Hg4Cd3STe6 (space group P1), In substituting for Hg (site 2 of 4), site fraction 1/8 / r2SCAN / substitution energy -0.03 eV
Mn2SnF6 (space group P-31m) / r2SCAN / formation energy -2.67 eV/atom
(010)-oriented NiRuMo surface (space group P2_1/m), 10.6 Å thin film / BEEF-vdW / work function 4.97 eV
Zr3HfCN3 (space group P4mm), neutral vacancy on the Zr sublattice (next to 4 C and 2 N), relative to the pure elements, supercell of 32 atoms / MS1 (remark: doubtful: it includes the strain energy of another functional's geometry) / formation energy 5.32 eV
InAl2Sb3 (space group Cmc2_1) / LDA (remark: doubtful: it includes the strain energy of another functional's geometry) / energy of mixing from InSb and AlSb in the P63mc structure -0.956 meV/atom
(100)-oriented GaInN2 surface (space group Pmc2_1), 8.3 Å thin film / LDA / ionization energy 5.55 eV
(001)-oriented HfBa2O4 surface (space group I4/mmm), 13.3 Å thin film / PBE0@PBE / calculated smallest direct gap 4.924 eV
(100)-oriented AlCd2AgS4 surface (space group I-42m), 14.3 Å thin film / PBEsol / electron affinity 5.11 eV
Mo2Ti4Si5 (space group C2/c), Sb substituting for Si (next to 4 Mo, 3 Si and 3 Ti), site fraction 1/20 / r2SCAN+SOC (remark: doubtful: it includes the strain energy of another functional's geometry) / substitution energy 1.88 eV
BaZrWN4 (space group P21/m), (100) surface, 10.9 Å film / r2SCAN+SOC / ionization energy 4.86 eV
MnCuTlSe2 (space group I-4m2), neutral vacancy on the Cu sublattice, cell size N_atoms = 25 / r2SCAN (remark: not the ground state) / mean outward shift of the defect site's first shell of neighbours 0.005 Å / largest shift of a host atom 0.129 Å
GeTe (space group P3m1), free-standing 2D crystal, 1L / MS0 / ionization energy 5.42 eV
Zr2Ta2WC5 (space group C2/m) / HSE06 (remark: doubtful: it includes the strain energy of another functional's geometry) / formation energy -0.68 eV/atom
Pd5Pt2 (space group C2/m), neutral vacancy on the Pt sublattice, supercell of 28 atoms, under palladium-rich conditions / r2SCAN+SOC (remark: doubtful: it includes the strain energy of another functional's geometry) / formation energy 1.20 eV
Rh4TiMg3 (space group R-3m) / PET-OMAD-S (machine-learned potential) / formation energy -0.62 eV/atom
Al9NiTi2Pt3 (space group R3) / WC / density of states within about 0.4 eV of the Fermi level 0.519 states/eV per atom